formula & system & theory & remark & site-projected s spin magnetisation (PAW sphere) [electrons] & p component of the local spin magnetization in the PAW sphere [electrons] & local d spin magnetization in the PAW sphere [electrons] \\
\hline
a-InGaZnO$_{4}$ & Ga atom (neighbours O at 1.79, 1.87 and 1.87 Å; nearest metal Zn at 2.76 Å; 1.72 Å from the defect) with the most spin in its sphere at an O vacancy (charge +1; the missing O was bonded to 2 Ga and 1 Zn; nearest metals Ga at 1.7 Å, Zn at 1.9 Å, In at 2.8 Å, Ga at 2.8 Å and In at 3.4 Å) & LAK on r2SCAN geometries & a learned potential made the glass; this form is never the stable one in HSE06 & 0.079 & 0.110 & 0.010 \\